First-principles data

DFT (PBE) predicts that SnSi3Ge4 in No. 25 (+2% biaxial strain parallel to (001)) has an a-axis lattice constant of 4.145 angstrom, a unit cell dimension b of 8.309 angstrom, a c of 5.660 angstrom, a density of 4.204 g/cm³, a mean NN distance of 2.477 angstrom and a d_min(Sn–first shell) of 2.628 angstrom. r2SCAN+D3(BJ) gives Sn2Mo2S3Te5 in Pm a formation enthalpy of -0.29 eV per atom. DFT (PBEsol) gives Si8C5Ge3 in No. 6 a near-Fermi-level density of states (DOS, window half-width ≈ 0.4 eV) of 0.193 states/eV per atom. DFT (r2SCAN) predicts that InF3 in No. 167 has a lowest Γ-point phonon frequency excluding acoustic modes (imaginary reported as negative) of 118.4 cm-1. HSE06@PBE predicts that SiS2-type BeBr2 has a computed minimum direct band gap of 6.641 eV. PBE0@PBE predicts that LiNO3 in No. 160 has a computed band gap of 5.40 eV. DFT (PBE) gives a two-dimensional (2D) nanosheet of MnI2 an ionization potential (IP) of 5.50 eV. MS2 predicts that CrB-type YSi (-2.4% biaxial strain parallel to (100)) has a near-Fermi-level density of states (DOS, window half-width ≈ 0.2 eV) of 0.479 states/eV per atom and an avg. Fermi velocity vF of 4.681 10⁵ m/s. hybrid DFT (HSE06) predicts that rock-salt SnSe in No. 225 (uniaxial [001] strain of -1.5%) has a computed band gap of 0.21 eV. Measurements on unstrained SnSe (Pnma) find a band gap of 0.9 eV (indirect). DFT (PBEsol) gives ScLu4LiS8 in No. 216 a volume per atom of 23.0 Å³/atom. AM05 predicts that PbTiSr2O6 in No. 225 has a computed minimum direct band gap of 2.008 eV. DFT (PBE) gives MnSiCO in Cm (+1.5% biaxial strain in the (001) plane, other dimensions held) a me* of 1.60 mₑ. HSEsol predicts that AlGa3AsP3 in R3m has a computed band gap of 1.87 eV. SevenNet-0 (machine-learned potential) gives K2TaNbS6 in Fm-3m a formation enthalpy of -0.94 eV per atom. DFT-LDA gives CSi3 in No. 156 (remark: without LO-TO splitting) a highest-frequency Γ mode without LO–TO splitting of 720 cm-1. EAM (force field) gives AuPt in No. 123 (+0.5% biaxial strain parallel to (110)) (remark: without LO-TO splitting) a highest-frequency Γ mode without LO–TO splitting of 139 cm-1.